Calculated properties

reaction of adsorbed MoO$_{2}$Br$_{2}$ with adsorbed BH$_{2}$ to form adsorbed MoO$_{2}$Br and BH$_{2}$Br on Mo(111) | harmonic transition-state theory on optB88-vdW//rev-vdW-DF2 (remark: the same calculation in rev-vdW-DF2 missed its lab check on barriers; only an estimate, as no saddle converged; a reactant or product has no intact minimum) | log₁₀(k$_{1}$/s⁻¹), forward step, per site with θ = 1 for each adsorbed reactant, T = 200 °C -3.8 | log₁₀(k$_{1}$/s⁻¹), forward step, per site with θ = 1 for each adsorbed reactant, T = 300 °C -0.9 | log₁₀(k$_{1}$/s⁻¹), forward step, per site with θ = 1 for each adsorbed reactant, T = 400 °C 1.1
decomposition of surface-bound CH$_{3}$N to surface-bound CH$_{3}$ and nitrogen adatom on Ru(10$\bar{1}$1) | harmonic transition-state theory on optB88-vdW//rev-vdW-DF2 (remark: the same calculation in rev-vdW-DF2 missed its lab check on barriers) | log10 k$_{fwd}$ (s⁻¹) at 200 °C -3.5 | log10 k$_{fwd}$ (s⁻¹) at 300 °C -0.4 | log10 k$_{fwd}$ (s⁻¹) at 400 °C 1.7 | log10 of the site-normalized backward rate constant in s⁻¹ at unit coverages, 300 °C -2.6